Calculated properties

DFT-r2SCAN predicts that AuAsO4 (I-4) (remark: signs depend on the cell's orientation) has a second-harmonic coefficient (d14) of 16.0 pm/V and a second-harmonic coefficient (d31) of -13.1 pm/V.

DFT-r2SCAN gives YHfF7 (P21) (remark: signs depend on the cell's orientation) a second-harmonic coefficient (d14) of -0.03 pm/V, a second-harmonic coefficient (d23) of -0.02 pm/V, a second-harmonic coefficient (d22) of -0.02 pm/V and a second-harmonic coefficient (d16) of 0.00 pm/V.

DFT-r2SCAN predicts that BeSnAsP (Cc) (remark: signs depend on the cell's orientation) has a second-harmonic coefficient (d32) of -36.9 pm/V, a second-harmonic coefficient (d31) of 36.3 pm/V, a second-harmonic coefficient (d11) of 15.0 pm/V, a second-harmonic coefficient (d13) of 2.20 pm/V, a second-harmonic coefficient (d12) of -2.04 pm/V and a second-harmonic coefficient (d33) of -0.49 pm/V.

DFT-r2SCAN predicts that Ba4Bi2O (I4mm) (remark: signs depend on the cell's orientation) has a second-harmonic coefficient (d33) of 49.0 pm/V and a second-harmonic coefficient (d31) of -24.1 pm/V.

DFT-r2SCAN gives Al2Se2S (No. 44) (remark: signs depend on the cell's orientation) a second-harmonic coefficient (d32) of 10.1 pm/V, a second-harmonic coefficient (d31) of -8.39 pm/V and a second-harmonic coefficient (d33) of -3.19 pm/V.

DFT-r2SCAN gives SrNbO2N (strontium niobium oxynitride) (No. 46) (remark: signs depend on the cell's orientation) a second-harmonic coefficient (d33) of -16.3 pm/V, a second-harmonic coefficient (d32) of -10.4 pm/V and a second-harmonic coefficient (d31) of 6.71 pm/V.

DFT-r2SCAN gives Mg(IO3)2 (magnesium iodate) (No. 4) (remark: signs depend on the cell's orientation) a second-harmonic coefficient (d22) of -7.16 pm/V, a second-harmonic coefficient (d23) of -7.14 pm/V, a second-harmonic coefficient (d16) of -6.61 pm/V and a second-harmonic coefficient (d14) of -0.01 pm/V.

DFT-r2SCAN gives Al2CaAs2O7 (No. 155) (remark: signs depend on the cell's orientation) a second-harmonic coefficient (d11) of 1.73 pm/V.

DFT-r2SCAN predicts that SnB2O3F2 (No. 157) (remark: signs depend on the cell's orientation) has a second-harmonic coefficient (d11) of 1.66 pm/V, a second-harmonic coefficient (d33) of 1.02 pm/V and a second-harmonic coefficient (d31) of -0.26 pm/V.